First-principles data

KTiO2(OH)·H2O [P1] by HSE06 → computed band gap 5.62 eV
Ni1 P2 Y1 [I-4m2, #119], (1 0 3) surface plane by r2SCAN (remark: on the Ni side of (103), S next to Ni and Y, H to P and Y) → energy of H2S's fragments side by side in r2SCAN -1.65 eV
Mn1 O8 Sn3 [P2/c, #13] by r2SCAN+rVV10 → bulk modulus 213 GPa
lithium nitrate [R-3, #148] by r2SCAN+rVV10 → energy of formation -0.99 eV/atom; vs expt.: LiNO3 (R-3c): formation enthalpy -115.47 kcal/mol, or -1.0015 eV/atom (298 K)
ordered In0.5Ga0.5As [Pna21, #33], (1 0 0) surface plane by r2SCAN+rVV10 → surface energy 0.67 J/m2
K3Au [Cmcm] by r2SCAN+rVV10 → net moment 0.00 μB/atom
Cs1 Nd1 Te2 [R-3m, #166] by HSE06 (remark: 4f moments left out) → net moment 0.00 μB/atom
Au1 Ba1 Cu4 La4 [Cmcm, #63] by PBEsol → density 7.50 g/cm³, energy above competing phases 60 meV/atom, states at Fermi level 0.97 per eV per atom
Al2 Ga4 Mn1 Ta1 [P4/mmm, #123] by r2SCAN → net moment 0.00 μB/atom
N2 Rb1 V1 [I-42d, #122] by r2SCAN+rVV10 → net moment 0.00 μB/atom
O5 Sb1 Ta1 [Cc, #9] by HSE06 → computed band gap 4.25 eV
Ag2 Hg2 Pd5 Y1 [Cmmm, #65] by r2SCAN → volume 17.6 Å³/atom
Fe1 Ge3 Mn5 [P63/mcm, #193] by r2SCAN → energy of formation -0.10 eV/atom
Al15 Lu17 O48 [R-3, #148] by r2SCAN → energy of formation -3.59 eV/atom
Al3 Be2 Fe1 O8 [P21/m, #11] by r2SCAN+U → net moment 0.00 μB/atom
C4 N1 Sc8 [R-3m, #166] by r2SCAN → largest atomic moment 0.05 μB, magnetisation 0.06 T, size of the spin polarisation at Fermi level 51 %